{"formula": "AgVO3 (silver vanadium trioxide)", "sg": "P21/m", "xc": "r2SCAN shifted to the HSE06 gap", "refractive index at 589 nm normal to the ab plane": 2.18, "refractive index n along [010] at λ = 589 nm": 2.31, "refractive index n along [100] at λ = 589 nm": 2.64}
{"formula": "K2TlYF6", "sg": "R3", "xc": "r2SCAN shifted to the HSE06 gap", "ordinary refractive index at 589 nm": 1.53, "n_c(589 nm)": 1.52}
{"formula": "Sr5Co2N4", "sg": "P4/ncc", "xc": "r2SCAN shifted to the HSE06 gap", "ordinary refractive index at 589 nm": 2.36, "n_c(589 nm)": 2.73}
{"formula": "SrCd2Br6", "sg": "C2/m", "xc": "r2SCAN+rVV10 shifted to the HSE06 gap", "RI at 589 nm (8° from the c axis)": 1.85, "refractive index n along [010] at λ = 589 nm": 1.87, "refractive index at 589 nm nearly normal to the bc plane": 1.94}
{"formula": "CsLiPtCl6", "sg": "P312", "xc": "r2SCAN+rVV10 shifted to the HSE06 gap", "ordinary refractive index at 589 nm": 1.91, "n_c(589 nm)": 1.88}
{"formula": "Mn2Hf3S8", "sg": "C2/m", "xc": "r2SCAN shifted to the HSE06 gap", "refractive index at 589 nm for light polarized at 28° to a": 3.07, "refractive index n along [010] at λ = 589 nm": 3.21, "RI at 589 nm (33° from the c axis)": 3.35}
{"formula": "Sr9As4S15", "sg": "R3m", "xc": "r2SCAN+rVV10 shifted to the HSE06 gap", "ordinary refractive index at 589 nm": 2.46, "n_c(589 nm)": 2.42}
{"formula": "EuBe3O4", "sg": "P-62c", "xc": "r2SCAN shifted to the HSE06 gap", "ordinary refractive index at 589 nm": 1.99, "n_c(589 nm)": 1.91}
{"formula": "NaSi2O4(OH)·H2O", "sg": "Fdd2", "xc": "r2SCAN shifted to the HSE06 gap", "refractive index n along [100] at λ = 589 nm": 1.49, "refractive index n along [010] at λ = 589 nm": 1.51, "n_c(589 nm)": 1.52, "experiment": "refractive index = 1.523 (grumantite, at 589 nm, greatest principal value)"}
{"formula": "K2Cr2SiSe6", "sg": "C2/m", "xc": "r2SCAN+rVV10 shifted to the HSE06 gap", "refractive index at 589 nm normal to the ab plane": 2.62, "refractive index at 589 nm for light polarized at 17° to a": 3.29, "index of refraction at 17° to the b-axis for a wavelength of 589 nm": 3.34}
{"formula": "CsZn2TlSb2", "sg": "P-3m1", "xc": "r2SCAN+rVV10 shifted to the HSE06 gap", "ordinary refractive index at 589 nm": 5.56, "n_c(589 nm)": 3.88}
{"formula": "C18H12Dy2O14", "sg": "P-1", "xc": "r2SCAN+rVV10 shifted to the HSE06 gap", "index of refraction at 28° to the b-axis for a wavelength of 589 nm": 1.67, "refractive index at 589 nm for light polarized at 24° to a": 1.72, "RI at 589 nm (42° from the c axis)": 1.90}